orthorhombic Ni₃Rh₂ (space group Immm, No. 71) was studied in r2SCAN meta-GGA, where its interband contribution to ε2 at 3 eV equals 14 and its interband contribution to ε2 at 5 eV equals 4.7. Within r2SCAN meta-GGA, orthorhombic Zr₆TaIr₅ (space group Cmmm, No. 65) is found to have a formation energy of -0.74 eV per atom. Within r2SCAN meta-GGA, monoclinic LaRhAu₂ (space group C2/c, No. 15) (remark: elastically unstable) is found to have a mass per unit volume of 12.5 g/cm³. Within r²SCAN+rVV10, Ca6IrSb2 (space group P-62m) is found to have a bulk resistivity times mean free path along the axis where the product is largest of 105 ×10⁻¹⁶ Ω m². monoclinic Ba₂SiAs₂ (space group P2₁/c, No. 14) was studied in r²SCAN+rVV10, where its formation energy equals -1.13 eV per atom. Within r2SCAN meta-GGA, In6Ga2Bi (space group C2/m) is found to have a bulk resistivity times mean free path along the axis where the product is largest of 15.2 ×10⁻¹⁶ Ω m². Within r2SCAN meta-GGA, Ta3VMo2 (space group P4/mmm) is found to have an absolute value of eQV_zz/h at the molybdenum nucleus of 0.176 MHz and a maximum molybdenum nuclear quadrupole resonance (NQR) frequency of 0.053 MHz. Within r2SCAN meta-GGA, Ti3RuCu2 (space group P4/mmm) is found to have a real part ε1 of the complex permittivity for 633 nm light of 2.5 and an imaginary part of the relative permittivity at 633 nm of 18. trigonal Na₃Al(BO₃)₂ (space group P3̄m1, No. 164) was studied in r2SCAN meta-GGA, where its non-SOC r2SCAN band gap equals 3.51 eV. Within r2SCAN meta-GGA, cubic AcCd (space group Pm3̄m, No. 221) is found to have a density of electronic states at εF of 1.06 per eV per atom. orthorhombic MgPdIn₄ (space group Cmcm, No. 63) was studied in r2SCAN meta-GGA, where its density of electronic states at εF equals 0.25 per eV per atom. Within r2SCAN meta-GGA, monoclinic Ca₂RhNbO₆ (space group P2₁/c, No. 14) is found to have a mean Bader atomic volume of calcium of 11.4 Å3, a mean Bader atomic volume of rhodium of 11.6 Å3, a mean Bader atomic volume of niobium of 8.8 Å3 and a mean Bader atomic volume of oxygen of 12.3 Å3.